Computed values

formula, symmetry, system, method, remark, result
tetragonal AlYN2, P4/nmm, -, r2SCAN, -, hole effective mass (harmonic mean over directions) 0.437 m_0
rocksalt LiF, -, -0.5% biaxial strain in the (111) plane, PBEsol, doubtful, hole effective mass (harmonic mean over directions) 2.291 m_0
luzonite-type In0.25Ga0.75P, -, -, LDA, -, hole effective mass (harmonic mean over directions) 0.201 m_0; mixing energy relative to InP and GaP in the F-43m structure 21.13 meV per atom
zinc-blende AlP, F-43m, -, PBEsol, -, hole effective mass (harmonic mean over directions) 0.342 m_0; arithmetic mean of the Voigt and Reuss shear moduli 45.99 GPa; Young's modulus (Voigt–Reuss–Hill average) 117.3 GPa; c11 128.3 GPa; c12 66.17 GPa